PBEsol run on Rh₅Cd (space group P4/mmm, tetragonal) (remark: without LO-TO splitting) finished: top zone-centre optical mode = 240 cm^-1
r2SCAN run on Zn5Se2Te3 (space group R3m) (remark: without LO-TO splitting) finished: top zone-centre optical mode = 224 cm^-1
vdW-DF3-opt1 run on CrAl₂Ga₂ (space group Fmmm, orthorhombic) (remark: doubtful: the cell and its end members may not have kept one structure) finished: alloy formation enthalpy from the Im3̄m parent compounds CrGa₄ and CrAl₄ = -8.540 meV/atom
PBEsol run on Sc2Zn2AsSbO2 (space group P4mm) finished: bulk modulus B0 = 80 GPa
r2SCAN run on BaMgLi2V2O8 (space group P-3) finished: lowest Γ-point phonon frequency excluding acoustic modes (imaginary reported as negative) = 103.9 cm^-1
r2SCAN run on Sc2Si (space group P-62m), on the lattice of Ti2Si finished: ⟨dNN⟩ = 2.592 Å, Sc-site bond distance averaged over the first neighbor shell = 2.757 Å
PET-OMAD-S+D3(BJ) (machine-learned potential) run on CaMgSe₂ (space group P4/mmm, tetragonal), under biaxial strain of -1.5% in the (100) plane finished: E(ε) − E(0) = 4.058 meV/atom, average of the two in-plane principal stresses (tension taken as positive) = -2.020 GPa
r2SCAN-L run on VFeCoGe (space group F4̄3m, cubic), keeping the VFeCoSi lattice finished: calculated bandgap energy = 0.0 eV
r2SCAN run on NbTi₃Si₄ (space group Pmm2, orthorhombic) finished: volume per atom = 15 A^3/atom
PBEsol run on Y₂CuPt (space group Fm3̄m, cubic) finished: electron-phonon coupling parameter = 0.464, electron mean free path at 300 K = 5.534 nm
PET-OMAD-S (machine-learned potential) run on YSc₃InN₅ (space group Imm2, orthorhombic) finished: volume per atom = 12 A^3/atom
MACE-MPA-0 (machine-learned potential) run on VIrGa (space group P6̄2m, hexagonal) finished: elastic modulus C44 = 51.15 GPa, Poisson's ratio (Voigt–Reuss–Hill average) = 0.345, aggregate compressional wave velocity VP = 4.789 km s⁻¹, speed of sound (shear waves, polycrystal) = 2.329 km s⁻¹, θD from elastic constants = 321.0 K
r2SCAN run on GaAl3 (space group Cmmm) (remark: doubtful) finished: mean Fermi speed = 12.35 10⁵ m/s
PET-MAD-S 1.6 (machine-learned potential) run on Hf₂CAs (space group R3m, rhombohedral) (remark: without LO-TO splitting) finished: top zone-centre optical mode = 527 cm^-1
r2SCAN run on La₂YNi₂ (space group Cmmm, orthorhombic) finished: lowest Γ-point phonon frequency excluding acoustic modes (imaginary reported as negative) = 64.17 cm^-1, electron-phonon coupling parameter = 0.481, electron mean free path at 300 K = 3.651 nm
HSE06 run on ordered Hg₀.₈Cd₀.₂S (space group R3m, rhombohedral) finished: calculated minimum vertical band gap = 0.619 eV